Calculated properties

According to PBEsol, tetragonal ordered Rb0.5K0.5P3 (P4/nbm) has an energy relative to the ordered I422 structure of -2.569 meV/atom.
According to BEEF-vdW, tetragonal TlInAl2Po4 (P4/mcc) (remark: doubtful: it includes the strain energy of another functional's geometry) has an energy relative to the ordered I422 structure of -0.333 meV/atom.